First-principles data

## triclinic C$_{20}$H$_{22}$Br$_{2}$I$_{2}$N$_{8}$O$_{4}$S$_{2}$ [P$\bar{1}$]
r²SCAN+rVV10 results
electrons per atom (filled shells, Br 4p): 5.6
band centre from the valence band top (filled shells, Br 4p): -1.05 eV

## monoclinic FrVP$_{2}$S$_{7}$ [C2]
r²SCAN+rVV10 results
electrons per atom (filled shells, V 3d): 3.6
band centre from the valence band top (filled shells, V 3d): -1.76 eV
electrons per atom (filled shells, P 3p): 2.8
electrons per atom (filled shells, S 3p): 4.6
band centre from the valence band top (filled shells, S 3p): -3.09 eV

## orthorhombic Cs$_{2}$CrS$_{4}$ [Pnma]
r²SCAN+rVV10 results
electrons per atom (filled shells, Cs 5p): 6.0
band centre from the valence band top (filled shells, Cs 5p): -7.33 eV
electrons per atom (filled shells, Cr 3d): 5.0
band centre from the valence band top (filled shells, Cr 3d): -2.72 eV
electrons per atom (filled shells, S 3p): 4.6
band centre from the valence band top (filled shells, S 3p): -1.81 eV

## tetragonal LaCu$_{4}$Au$_{8}$ [I4/mmm]
DFT-r2SCAN results
electrons per atom (filled shells, La 5d): 2.2
band centre from the Fermi level (filled shells, La 5d): -3.61 eV
electrons per atom (filled shells, La 4f): 0.2
band centre from the Fermi level (filled shells, La 4f): -2.82 eV
electrons per atom (filled shells, Cu 3d): 9.8
band centre from the Fermi level (filled shells, Cu 3d): -2.65 eV